Simulation summary

crystal  space group  method  result
AgNO<sub>3</sub> (lunar caustic)  R3m, rhombohedral  r2SCAN meta-GGA  principal component of the electric field gradient at the silver site 6.39 ×10²¹ V/m²; asymmetry parameter η of the Ag EFG tensor 0.00; principal component of the electric field gradient at the nitrogen site -0.80 ×10²¹ V/m²; asymmetry parameter η of the N EFG tensor 0.00; N NQCC (absolute value) 0.394 MHz; highest N NQR frequency 0.296 MHz
Li4Sn3Se8  R-3m  r2SCAN meta-GGA  principal component of the electric field gradient at the tin site 5.11 ×10²¹ V/m²; asymmetry parameter η of the Sn EFG tensor 0.04